As1 Cd3 P1 in Cmme, orthorhombic by DFT (PBE) -> DOS near E$_{F}$ (about ±0.2 eV) 0.198 states/eV per atom
chromic sulfide in R-3, rhombohedral, in the Cr$_{2}$Se$_{3}$ lattice by r2SCAN meta-GGA -> maximum site-projected spin moment 2.952 Bohr magnetons [lab value: unstrained Cr2S3 (β, R-3): ordered moment 1.82 μB (for Cr, 4.2 K, Cr III site)]
Ga1 N4 Sc2 Y1 in R3m, rhombohedral by DFT (PBEsol) -> directionally averaged hole effective mass (harmonic mean) 0.651 m₀
wolframite-type scandium orthotantalate by DFT (PBEsol) -> density 6.950 g/cc, average nearest-neighbor distance ⟨d$_{NN}$⟩ 1.951 Å, unit cell dimension a 4.797 Å, unit-cell parameter b 5.671 Å, lattice parameter c 5.093 Å, ∠(a, c) of the conventional cell 91.41 degrees
Ni1 P4 Si3 in I-42m, tetragonal, under 4 GPa by GW (G0W0@PBEsol) -> calculated minimum direct band gap 0.806 eV
Ag1 Br1 Cl1 Na1 in R3m, rhombohedral, (0001) biaxial strain, ε$_{∥}$ = +3%, ε$_{⊥}$ = 0 by PBE+D3 -> wavenumber of the lowest-lying optical phonon at the Brillouin zone centre (negative if imaginary) 47.68 cm^-1
Hf1 N6 Ta1 V4 in P3m1, trigonal, (10-10) biaxial strain, ε$_{∥}$ = -2.4%, ε$_{⊥}$ = 0 by r2SCAN meta-GGA -> average nearest-neighbor distance ⟨d$_{NN}$⟩ 2.061 Å, smallest first-neighbour distance of vanadium 2.021 Å, longest V bond length in the first coordination shell 2.073 Å
ordered Sn$_{0.5}$Si$_{1.5}$GeC in Cm, monoclinic, (010) biaxial strain, ε = +1% by DFT (PBE) -> DOS near E$_{F}$ (about ±0.2 eV) 0.256 states/eV per atom, elastic strain energy 1.616 meV per atom, mean in-plane stress (negative in compression) 1.657 GPa